Calculated properties

According to HSE06-D3(BJ)//r2SCAN+rVV10 with a ωB97M-V cluster correction, the etch step (*Si)3Si(OH) + HCl(g) → (*Si)2SiCl(OH) + *SiH (HCl breaking the Si-Si back bond) on Si(111), with one OH on each top Si atom (1.15 nm² cell) (remark: not checked against measurements; a proton is already shared or passed in the adsorbed state) has an adsorption energy before reaction (negative if bound) of -0.38 eV.

According to HSE06-D3(BJ)//r2SCAN+rVV10 with a CCSD(T) cluster correction, the etch step (*O)3Si(OH) + HF(g) + NH3(g) → (*O)3SiF + H2O(g) + NH3(g) (HF replacing OH, with NH3 as the proton's relay) on amorphous SiO₂ with a free OH density of 1.4 nm⁻² (initial coordination shell of the reacting Si: 4 O at 1.62, 1.63, 1.65 and 1.66 Å, scissile bond 1.62 Å, supercell area 1.45 nm²) (remark: not checked against measurements; one patch of a glass that a learned potential made; one site of one small amorphous model; the surface is metastable, as it has a lower form) has a co-adsorption energy of both molecules before reaction (negative if bound) of -1.28 eV, a reaction energy (from the separated reactants to the separated products) of -0.39 eV, a reaction energy (from the separated reactants to the adsorbed products, before desorption) of -0.82 eV and a desorption energy of both gaseous products of 0.43 eV.

According to r2SCAN ΔSCF on r2SCAN+rVV10 geometries, a surface Ti atom (bonded to 5 N, and to C of the adsorbate; 0.1 Å above the adsorbate-free surface's top heavy atom) beside intact adsorbed CH3 on bare, unpassivated (100) TiN (coverage 0.86 × 10¹⁴ cm⁻²) (remark: its lab check passed, but had no case like this) has a core-level Ti 2p3/2 binding-energy shift (relative to the substrate's own line) of 0.42 eV, an initial-state part of the Ti 2p3/2 shift (relative to the substrate's own line) of 0.38 eV and a final-state (screening) part of the Ti 2p3/2 shift (relative to the substrate's own line) of 0.04 eV.

According to DD-PBE0 on HSE06 geometries, the N_O-N_O associate in ferroelectric orthorhombic hafnium(IV) oxide (charge -1, spin 1/2, on the O site with 3 Hf at a mean 2.10 Å and the O site with 4 Hf at a mean 2.18 Å, about C1 symmetry, nucleus: N with 4 Hf at 2.08 to 2.17 Å, part of the defect, 2.77 Å from the atom with the most spin) (remark: this charge is never the stable one; the electron may be partly the host's own) has an isotropic ¹⁴N hyperfine coupling a of 8.44 MHz, an axial ¹⁴N hyperfine coupling b (A∥ = a + 2b) of 3.52 MHz, a quadrupole coupling eQVzz/h of ¹⁴N of 1.20 MHz and a net spin on the atom (in its Voronoi cell) of 0.066 electrons.

At the HSE06 hybrid DFT level, C_O in baddeleyite (zirconium(IV) oxide) (O site surrounded by 3 Zr atoms averaging 2.09 Å away, m_tot(q = +1) = 1 μB, m_tot(q = 0) = 0 μB, q = 0 not in its ground-state configuration) (remark: one charge is never the lowest (negative U)) shows a transition level above valence band (+1/0) of 3.49 eV and a transition level below conduction band (+1/0) of 1.80 eV.

At the r2SCAN+rVV10 level, the reaction N-Si(SiCl3)(NH2)2* + NH3 → N-Si(NH2)3* + SiHCl3 (co-reactant's ligand exchange; following N-H* + Si2Cl6 → N-Si(SiCl3)Cl2* + HCl and then N-Si(SiCl3)Cl2* + NH3 → N-Si(SiCl3)Cl(NH2)* + HCl and then N-Si(SiCl3)Cl(NH2)* + NH3 → N-Si(SiCl3)(NH2)2* + HCl; the grafted Si is bonded to one NH of the surface; SiCl3 = trichlorosilyl) on β-Si₃N₄(0001) surface with 6.0 NH₂/nm² and 6.0 NH/nm² (1.50 nm² supercell) shows a zero-point correction to the activation barrier (from the adsorbed state) of 0.07 eV, a zero-point correction to the transition-state energy (relative to the separated reactants) of 0.14 eV, a zero-point correction to the adsorption energy before reaction of 0.07 eV and a zero-point correction to the reaction energy (from the separated reactants to the separated products) of 0.02 eV.

At the HSE06 hybrid DFT level, Sc_Hf in hafnium(IV) silicate (#141) (charge 0, spin 1/2, about C1 symmetry, nucleus: Hf with 8 O at 2.07 to 2.30 Å, 2.16 Å from the atom with the most spin) (remark: a lower, rearranged state exists; the isotropic part lacks core polarization) shows a principal ¹⁷⁷Hf hyperfine value (smallest in size) of -16.3 MHz, a principal ¹⁷⁷Hf hyperfine value (middle in size) of -17.2 MHz and a principal ¹⁷⁷Hf hyperfine value (largest in size) of -18.7 MHz.

According to DD-RSH-CAM, Alᵢ in rock-salt lead monoselenide (remark: a further charge may be stable; a lower state may be missing; this method missed its lab check) has a highest stable charge of 3 e and a lowest stable charge of 0.00 e.